Simulation summary

At the r²SCAN+rVV10 level, Mn(SeO4)2 [C2/m] shows a Bader partial charge averaged over Mn sites of 2.01 e, a Bader partial charge averaged over Se sites of 2.86 e and a Bader partial charge averaged over O sites of -0.97 e.
According to r²SCAN+U shifted to the HSE06 gap, Ba1 F6 Li1 Ni1 [Cc] has a direct optical absorption onset E_onset at 1 μm⁻¹ of 3.29 eV, a computed blueshift of the absorption onset from the bandgap of 0.03 eV, a direct optical absorption onset E_onset at 10 μm⁻¹ of 5.45 eV, a direct absorption coefficient at 589 nm of 0.00 per μm and a theoretical maximum power conversion efficiency of a 0.5 μm thick solar cell from direct absorption of 1.2 %.